DFT results

Formula & Space group & Theory & Result \\
\hline
InP₆N₁₁ & No. 8 & DFT-HSE06 & theoretical minimum direct band gap 4.28 eV; density 3.86 g/cm3; energy above the convex hull of competing phases -24 meV per atom \\
Sr₆V₅ReO₁₈ & No. 123 & DFT-r2SCAN & density 6.02 g/cm3; energy above the convex hull of competing phases 58 meV per atom; E_coh 6.01 eV atom⁻¹; N(EF) 0.22 per eV per atom \\
PbCu₂SiS₄ & No. 152 & DFT-HSE06 & ΔEf -0.59 eV atom⁻¹ \\
CaPd₂PtO₆ & No. 65 & DFT-r2SCAN & average volume per atom 11.7 Å³/atom \\